Compound; Space group; Case; Functional; Remark; Result
hcp Co; P63/mmc; -1% uniaxial strain along [1-100]; GGA-PBEsol; -; mean transverse strain 0.305 %
Au3AsTe4; No. 121; +2.25% biaxial strain parallel to (001); r²SCAN; -; "density of states within about 0.2 eV of the Fermi level 0.428 states/eV per atom; energy relative to the unstrained cell 3.528 meV/atom; mean in-plane stress, positive in tension 0.796 GPa"
CaMg2Ag2; No. 139; +2% biaxial strain parallel to (100); PET-OMat-S (machine-learned potential); -; "energy relative to the unstrained cell 0.606 meV/atom; mean in-plane stress, positive in tension 0.172 GPa"
aluminium vanadate (AlVO4); No. 13; at a pressure of 3 GPa; GGA-PBEsol; -; "lowest optical phonon at the zone centre (negative if imaginary) 137.2 cm⁻¹; mean electronic relative permittivity 6.959; long-wavelength refractive index (mean over directions) 2.638"
MgCd3Te3Se; No. 6; -; optB88-vdW; -; mean electron mass 0.08 m_e
PdAg2; P-3m1; -; PBEsol+DMFT; -; computed band gap 0.00 eV
NbRu5Si4; No. 123; -; r²SCAN; -; computed band gap 0.00 eV
Pb4SnS3TeSe; No. 44; -; HSE; -; mean electron mass 0.16 m_e
HfNiSi4; No. 166; -; PET-OMat-S (machine-learned potential); -; bulk modulus 132 GPa
FrRbAg2Te2; No. 164; applied [11-20]–[1-100] shear of +3.38%; HSE; -; computed band gap 1.12 eV
LiZrRhSi; F-43m; -; LDA; -; volume 14.1 Å³/atom
SrCaZr2O6; Imm2; -; HSE03+SOC; without LO-TO splitting; top optical phonon 801 cm-1
HfZrO4; Pmn21; -3% uniaxial strain along [100]; GGA-PBEsol; without LO-TO splitting; top optical phonon 693 cm-1
InGa2Al2P5; No. 44; -; GFN1-xTB (tight binding); -; elastic Debye temperature 381.7 K
Rb2NaZrOF5; No. 107; -; r2SCAN+D3(BJ)-ATM; -; computed band gap 5.69 eV
Ba2BiInS5; Cmc21; -; HSE; -; lowest optical phonon at the zone centre (negative if imaginary) 28.95 cm⁻¹
NbAu3; Pmmn; -; HSE; -; computed band gap 0.00 eV
Sn2SeTe; No. 59; at the lattice parameters of Pb2SeTe; HSE; -; computed band gap 0.00 eV
L12 NiAu3; No. 221; -; HSE12s; -; computed band gap 0.00 eV
Ba2SeTe; R-3m; -; vdW-DF3-opt1; -; volume 38.7 Å³/atom
Ti3Ir2NiAl3; No. 189; -; r2SCAN+SOC; -; density of states within about 0.2 eV of the Fermi level 0.255 states/eV per atom
Cu2HgSnSe3Te; No. 8; -0.5% biaxial strain parallel to (010); r²SCAN; -; "density of states within about 0.2 eV of the Fermi level 0.059 states/eV per atom; energy relative to the unstrained cell 0.395 meV/atom; mean in-plane stress, positive in tension -0.479 GPa"
In2PAs; No. 156; -1.2% biaxial strain parallel to (0001); r²SCAN; -; lowest optical phonon at the zone centre (negative if imaginary) 37.75 cm⁻¹
CdHg3S2Te2; Amm2; -; GGA-PBEsol; without LO-TO splitting; top optical phonon 246 cm-1